HSE06+D3 run on BrFO2 (Cc) finished: shortest Br nearest-neighbour distance = 1.591 Å, longest Br–neighbour distance in the first coordination sphere = 1.596 Å
HSE06+D3 run on SnIBr2 (C2/m) finished: shortest Br nearest-neighbour distance = 2.469 Å, longest Br–neighbour distance in the first coordination sphere = 2.469 Å